{"formula": "Mo₃W₃Sn₂", "sg": "R3̄", "xc": "SevenNet-l3i5 (machine-learned potential)", "shear modulus (Hill average) [GPa]": 60.56, "Young's modulus (Hill average) [GPa]": 165.3, "elastic constant C11 [GPa]": 279.9, "elastic constant C12 [GPa]": 155.9, "elastic constant C13 [GPa]": 174.7, "elastic constant C33 [GPa]": 262.8}
{"formula": "Ag2CdSiTe4", "sg": "Ama2", "xc": "PET-OMat-S (machine-learned potential)", "shear modulus (Hill average) [GPa]": 7.77, "Young's modulus (Hill average) [GPa]": 21.65, "highest zone-centre vibration of the computed cell [cm⁻¹]": 303.2, "energy relative to the I-42m order [meV/atom]": 82.45, "Poisson's ratio (Hill average)": 0.392, "longitudinal speed of sound in a polycrystal [km/s]": 2.830}